Simulation summary

[PBEsol+DMFT] Pt7Pd (Fm-3m, no. 225), ε_biax = +1.5% in the (001) plane: largest persistent d-electron local moment in the paramagnet = 0.104 μB, maximum instantaneous local moment of a d shell = 0.762 μB, quasiparticle mass enhancement factor m*/mb = 1.021